{"formula": "the gas-phase protolysis RhF6 + CH3CH(CH3)OH → Rh(CH3CH(CH3)O)F5 + HF", "xc": "ωB97X-D3(BJ)", "Rh–F interatomic distance for the bond that reacts in the first reactant [Å]": 1.81, "MBO(Rh–F) for the reacting bond in the first reactant": 0.90, "Hirshfeld partial charge on the Rh atom of the first reactant [e]": 1.05, "length of the hydrogen–oxygen bond that reacts in the second reactant [Å]": 0.96, "H–O Mayer bond order in the second reactant (reacting bond)": 0.98}
{"formula": "gas-phase proton-transfer reaction RhF₆ + H₂O₂ → Rh(OOH)F₅ + HF", "xc": "ωB97X-D3(BJ)", "Rh–F interatomic distance for the bond that reacts in the first reactant [Å]": 1.81, "MBO(Rh–F) for the reacting bond in the first reactant": 0.90, "Hirshfeld partial charge on the Rh atom of the first reactant [e]": 1.05, "length of the hydrogen–oxygen bond that reacts in the second reactant [Å]": 0.97, "H–O Mayer bond order in the second reactant (reacting bond)": 0.98}